{"compound": "amorphous InGaZnO4", "system": "Ga atom (bonded to 4 O; 2.24 Å from the defect) at an O vacancy holding one H (charge +1; as H on metal; the missing O was bonded to 2 Ga and 1 Zn; nearest metals Zn at 2.2 Å, Ga at 2.2 Å, Ga at 2.4 Å, Zn at 2.8 Å and Ga at 3.2 Å)", "method": "HSE06 on r²SCAN geometries", "remark": "such values missed their lab check; a learned potential made the glass", "C_Q (e²qQ/h) of ⁷¹Ga [MHz]": -22.4}